{"formula": "Pd8TeSe", "sg": "#5", "xc": "r2SCAN", "N(E) within ~0.2 eV of E_F [states/eV per atom]": 0.655}
{"formula": "Nb6FeAl2", "sg": "#189", "xc": "OFR2", "N(E) within ~0.2 eV of E_F [states/eV per atom]": 0.697}
{"formula": "TiNb4", "sg": "#12", "case": "+1.6% strain applied along the [100] axis", "xc": "HSE06", "N(E) within ~0.2 eV of E_F [states/eV per atom]": 0.994, "energy difference ΔE with respect to the unstrained lattice [meV per atom]": 2.069, "tension-positive uniaxial stress [GPa]": 2.588}
{"formula": "Co7Pb", "sg": "#139", "xc": "r2SCAN+SOC", "N(E) within ~0.2 eV of E_F [states/eV per atom]": 0.902, "largest single-site spin moment (m_max) [Bohr magnetons]": 1.844, "largest single-atom μ_orb (magnitude) [Bohr magnetons]": 0.081}
{"formula": "SiAl2C", "sg": "#166", "xc": "HISS", "N(E) within ~0.2 eV of E_F [states/eV per atom]": 0.166, "average Fermi velocity [10⁵ m/s]": 11.23}
{"formula": "Ce2Se2BrCl", "sg": "P-4m2", "case": "+2% uniaxial strain along [001]", "xc": "OFR2", "remark": "doubtful: the average over energy may be far from the value at the Fermi level itself, and can even change the other way", "N(E) within ~0.2 eV of E_F [states/eV per atom]": 1.752}
{"formula": "Si5CSn4", "sg": "R3m", "case": "at 1.5 GPa", "xc": "HSE06", "N(E) within ~0.2 eV of E_F [states/eV per atom]": 0.030}
{"formula": "YMn2C2", "sg": "#139", "xc": "r2SCAN", "remark": "doubtful: it relaxed to a cell whose proportions differ from the given one's by over 8%", "N(E) within ~0.2 eV of E_F [states/eV per atom]": 0.420, "degree of spin polarisation around E_F [%]": -33.15, "largest single-site spin moment (m_max) [Bohr magnetons]": 1.767}
{"formula": "InAl3N2Sb2", "sg": "#35", "xc": "LDA", "N(E) within ~0.2 eV of E_F [states/eV per atom]": 0.278}
{"formula": "V2InO6", "sg": "C2/m", "xc": "optPBE-vdW", "N(E) within ~0.2 eV of E_F [states/eV per atom]": 0.333, "degree of spin polarisation around E_F [%]": 95.54, "largest single-site spin moment (m_max) [Bohr magnetons]": 0.500}
{"formula": "Sn3S4Te2", "sg": "#156", "xc": "v2-sregTM", "N(E) within ~0.2 eV of E_F [states/eV per atom]": 0.243}
{"formula": "SrMgAg2In2", "sg": "#164", "xc": "PBEsol+D3(BJ)", "N(E) within ~0.2 eV of E_F [states/eV per atom]": 0.428}
{"formula": "IrAg2CuAl4", "sg": "#156", "case": "biaxial ε_∥ = +1%, (0001) plane", "xc": "r2SCAN", "N(E) within ~0.2 eV of E_F [states/eV per atom]": 0.223, "energy difference ΔE with respect to the unstrained lattice [meV per atom]": 2.174, "average in-plane stress (σ_xx + σ_yy)/2 (tensile > 0) [GPa]": 2.430}
{"formula": "ZrCo5", "sg": "F-43m", "xc": "HSEsol", "N(E) within ~0.2 eV of E_F [states/eV per atom]": 0.703, "degree of spin polarisation around E_F [%]": -39.60, "largest single-site spin moment (m_max) [Bohr magnetons]": 1.965}
{"formula": "Ni4In3Sn2Sb", "sg": "#156", "xc": "WC", "N(E) within ~0.2 eV of E_F [states/eV per atom]": 0.396}
{"formula": "TiNi4Au", "sg": "#216", "case": "at 10 gigapascals", "xc": "WC", "N(E) within ~0.2 eV of E_F [states/eV per atom]": 0.618}
{"formula": "2H-NbS2", "sg": "#194", "case": "-1% strain applied along the [11-20] axis", "xc": "GFN1-xTB (tight binding)", "remark": "doubtful: this method may have relaxed the cell to another structure than the given one", "N(E) within ~0.2 eV of E_F [states/eV per atom]": 1.367, "energy difference ΔE with respect to the unstrained lattice [meV per atom]": -0.585, "tension-positive uniaxial stress [GPa]": -0.539}
{"formula": "perovskite-type YRh3B", "sg": "Pm-3m", "xc": "r2SCAN", "N(E) within ~0.2 eV of E_F [states/eV per atom]": 0.675}
{"formula": "Mn8N", "sg": "#225", "xc": "LDA", "remark": "doubtful: the cell isn't fully relaxed", "N(E) within ~0.2 eV of E_F [states/eV per atom]": 0.945, "degree of spin polarisation around E_F [%]": 23.28, "largest single-site spin moment (m_max) [Bohr magnetons]": 1.063}
{"formula": "Co2RhNi2Al5", "sg": "#38", "xc": "r2SCAN", "N(E) within ~0.2 eV of E_F [states/eV per atom]": 0.498}
{"formula": "Ti4IrNi3", "sg": "#166", "xc": "PBEsol", "N(E) within ~0.2 eV of E_F [states/eV per atom]": 1.224}
{"formula": "CsMnNiCl6", "sg": "#149", "xc": "v2-sregTM", "N(E) within ~0.2 eV of E_F [states/eV per atom]": 0.547, "degree of spin polarisation around E_F [%]": 100, "largest single-site spin moment (m_max) [Bohr magnetons]": 3.724}
{"formula": "CsFeSb", "sg": "#129", "case": "at 8 gigapascals", "xc": "PBEsol", "N(E) within ~0.2 eV of E_F [states/eV per atom]": 1.025, "largest single-site spin moment (m_max) [Bohr magnetons]": 1.605}
{"formula": "TaCu", "sg": "R-3m", "xc": "r2SCAN", "N(E) within ~0.2 eV of E_F [states/eV per atom]": 0.715, "average Fermi velocity [10⁵ m/s]": 5.700, "relative energy E_rel vs. the CsCl-type polymorph [meV per atom]": 111.6}
{"formula": "Ni2Fe", "sg": "#10", "xc": "r2SCAN", "N(E) within ~0.2 eV of E_F [states/eV per atom]": 0.752, "degree of spin polarisation around E_F [%]": -64.64, "largest single-site spin moment (m_max) [Bohr magnetons]": 2.937}
{"formula": "AuPTe", "sg": "#8", "xc": "WC", "remark": "doubtful: the k-mesh, or the interpolation on it, may be too coarse", "N(E) within ~0.2 eV of E_F [states/eV per atom]": 0.310}
{"formula": "Hf2GaC", "sg": "#160", "case": "at 6 gigapascals", "xc": "r2SCAN", "remark": "doubtful: the average over energy may be far from the value at the Fermi level itself, and can even change the other way", "N(E) within ~0.2 eV of E_F [states/eV per atom]": 0.244}
{"formula": "CaPtN", "sg": "P42/mmc", "case": "on the lattice of BaPtN", "xc": "r2SCAN", "N(E) within ~0.2 eV of E_F [states/eV per atom]": 0.301, "VRH shear modulus G [GPa]": 19.94, "Young's modulus (Voigt–Reuss–Hill average) [GPa]": 52.90, "elastic tensor component C11 [GPa]": 183.9, "elastic tensor component C12 [GPa]": 62.48, "elastic tensor component C13 [GPa]": 2.51}
{"formula": "MoTaS2Se2", "sg": "P-6m2", "case": "+0.8% biaxial strain in the (0001) plane", "xc": "rVV10", "N(E) within ~0.2 eV of E_F [states/eV per atom]": 0.478}
{"formula": "KHgCl3", "sg": "Pm-3m", "xc": "LDA+SOC", "N(E) within ~0.2 eV of E_F [states/eV per atom]": 0.142}
{"formula": "Ba2Zn7Cd", "sg": "#115", "xc": "vdW-DF-C09", "N(E) within ~0.2 eV of E_F [states/eV per atom]": 0.685}
{"formula": "Ca2In", "sg": "#63", "case": "at 3 gigapascals", "xc": "r2SCAN", "N(E) within ~0.2 eV of E_F [states/eV per atom]": 0.653}